DFT results

| Crystal | Symmetry | Case | Functional | Electron effective mass m* [m₀] |
|---|---|---|---|---|
| CH3N3O2S | P-1 | +3% uniaxial strain along [001], other dimensions held | HSE06+D3 | 5.49 |
| C54H58Ge2 | P-1 | - | r²SCAN+D3(BJ) | 1.51 |